{"formula": "Al(C₂H₅)F/NiAl(110) with mixed Al/Ni termination", "xc": "rev-vdW-DF2", "d_min(Al–Ni), adsorbate Al to surface Ni [Å]": 2.46, "shortest Al(adsorbate)–Al(surface) bond length [Å]": 2.75, "d_min(F–Al), adsorbate F to surface Al [Å]": 1.93, "d_Al–C of the adsorbed species [Å]": 1.96, "d_C–H of the adsorbed species [Å]": 1.10, "intramolecular C–C bond length of the adsorbed species [Å]": 1.53}